Computed values

Crystal  Method  Closest atomic contact across the interface [Å]  Interfacial dipole [eV]
HoRh(100) (Pm3̄m)/germanium dioxide (100) (P4₂/mnm) stack  r2SCAN+rVV10  2.13  -1.62
titanium nitride (100) (Fm3̄m)/sodium iodide (100) (Fm3̄m) stack  r2SCAN+rVV10  2.75  0.0395